Simulation summary

CaAsN (Pnma, no. 62) was studied in r2SCAN meta-GGA, where its E_f equals -0.70 eV/atom. MgPdAg₂ (P4/mmm, no. 123) was studied in GGA-PBEsol, where its electrical resistivity due to phonon scattering at 300 K along the least resistive direction equals 3.22 μΩ-cm, its ratio of the largest to the smallest principal resistivity equals 1.79, its phonon-limited electrical resistivity at 77 K from the Ziman formula equals 0.66 μΩ-cm, its phonon-limited (1/ρ)(dρ/dT) at T = 300 K equals 0.36 % per K, its τ_Drude(300 K) equals 37.9 fs and its PBEsol plasma energy equals 5.85 eV.